Simulation summary

Within r2SCAN, Zr5NbC6 (space group C2/m, No. 12) is found to have a lowest principal value of ρe-ph at room temperature from the r2SCAN functional of 19.49 μΩ cm.

zinc antimonite (space group P42/mbc, No. 135) was studied in r2SCAN, where its ΔEf equals -1.48 eV per atom.

ruthenium diselenide (space group Pa-3, No. 205) was studied in strained cells' levels (r²SCAN, without spin-orbit coupling), where its valence-band deformation potential equals 0.4 eV.

Within isotropic Eliashberg theory in r²SCAN, Sr2Mg5Ag5 (space group Pmmm, No. 47) is found to have a superconducting transition temperature from isotropic Eliashberg theory of 0.0 K.

SrBi2Te4 (space group R-3m) was studied in r²SCAN+rVV10, where its ρ equals 6.74 g cm⁻³, its energy relative to the most stable decomposition products equals 39 meV/atom and its E_coh equals 3.17 eV per atom.

epsilon-dititanium nitride (space group P42/mnm, No. 136) was studied in r²SCAN+DMFT at 600 K with no U on the anions, paramagnetic, from the conductivity under 0.5 eV, where its plasma energy from the DMFT conductivity integrated up to 0.5 eV equals 4.01 eV.

calcite-type vanadium borate (transition: Curie) was studied in HSE06 fit to orders, Monte Carlo, where its Curie temperature from HSE06 energy mapping equals 27 K. When it is measured, the Curie temperature is 32.5 K (calcite type).

Within AMSET (on r²SCAN's bands), NiAs-type barium oxide is found to have an electron drift mobility in the photodiode of 32.5 cm²/(V s) and a hole mobility in the photodiode of 9.1 cm²/(V s).

Sc2GaP (space group Cmcm, No. 63) was studied in r2SCAN, where its modulus of elasticity in shear equals 51 GPa and its elastic modulus (E) equals 129 GPa.

HgCdSe2 (space group P-4m2) was studied in r²SCAN+rVV10, where its ΔEf equals -0.47 eV per atom.

Sc2TeSe2 (space group Immm) was studied in r2SCAN, where its theoretical bandgap equals 1.00 eV.

β-zinc oxalate was studied in r2SCAN, where its B0 equals 55 GPa.

Within HSE06, Ag2HgSnS4 (space group Pmn21) is found to have a smallest HSE06 direct gap between the first and second conduction bands near the band edge (up to 5 eV) of 1.23 eV.

Ca3BiO (space group Pm-3m, No. 221) was studied in r²SCAN+rVV10, where its modulus of elasticity in shear equals 29 GPa and its elastic modulus (E) equals 74 GPa.

EuIr2Si2 (space group I4/mmm, No. 139) was studied in r2SCAN, where its ΔEf equals -1.05 eV per atom.

In8As7P (space group F-43m, No. 216) was studied in r2SCAN, where its optical dielectric constant calculated with r2SCAN equals 12.81.